crystal	space group	case	method	result
Zn<sub>3</sub>Bi<sub>2</sub>S<sub>2</sub>Cl<sub>8</sub>	#12	-	DFT-PBEsol	volume per atom 23 Å3/atom
Ga5AlAs6	C222	-2% biaxial strain in the (001) plane	DFT-PBE	conduction-band effective mass 0.03 m_e
B20 CoGe	P213	-	RPBE	volume per atom 13 Å3/atom
W<sub>2</sub>MoS<sub>6</sub>	-	two-dimensional (2D) nanosheet	DFT-PBEsol	conduction-band effective mass 0.39 m_e